compound & space group & system & method & result \\
\hline
rhombohedral TiTa6C7 & R-3m, No. 166 & - & DFT (r2SCAN) & cell length a 3.145 Å; c-axis lattice parameter 53.83 Å \\
tetragonal Al3CuTi4 & P4/mmm, No. 123 & Ge-for-Al substitution (GeAl) (site 2 of 2), 1 of 12 replaced & DFT (r2SCAN) & cell length a 2.804 Å; c-axis lattice parameter 15.76 Å; mean dopant-site bond length (CN = 12) 2.829 Å; volume change per atom -0.413 % \\